DFT results

Y6Al2O(111) (Fm-3m, no. 225), 5.5 Å film
functional: HSE06 hybrid DFT
WF: 3.7 eV

Ca2Au3Zn6 (P-62m), (10-10) surface, 6.6 Å film
functional: r2SCAN meta-GGA
WF: 3.7 eV

CaLa2Pt2 (P4/mbm), (100) surface, 4.0 Å film
functional: MS-B86bl
WF: 1.9 eV

PtAgBi2(10-10) (P-3m1, no. 164), 11.5 Å film
functional: r2SCAN meta-GGA
WF: 4.1 eV

V5Mo7 (C2/m), (100) surface, 19.4 Å film
functional: r²SCAN+SOC
WF: 4.6 eV

LaPt2Ge (Pnma), (100) surface, 11.4 Å film
functional: HSE06 hybrid DFT
WF: 4.6 eV

Y5PdCu4(110) (P4/mmm, no. 123), 9.7 Å film
functional: r2SCAN meta-GGA
WF: 3.2 eV

W3Cr2(110) (P4/mmm, no. 123), 6.4 Å film
functional: DFT (PBEsol)
WF: 4.9 eV